{"compound": "gas-phase dissociative ionization e⁻ + AlMe(acac) → Al(acac)⁺ + CH3 + 2 e⁻", "system": "acac: acetylacetonato", "method": "CCSD(T)//ωB97X-D3(BJ)", "remark": "not checked against measurements", "thermochemical threshold energy at 0 K [eV]": 8.71}
{"compound": "the gas-phase dissociative ionization e⁻ + Fe(CO)4(NMe3) → Fe(CO)3(NMe3)⁺ + CO + 2 e⁻", "method": "PBE0-D3(BJ)//ωB97X-D3(BJ)", "remark": "not checked against measurements; the double hybrid and the other functionals disagree; a ground state's spin is unsure", "thermochemical threshold energy at 0 K [eV]": 7.39}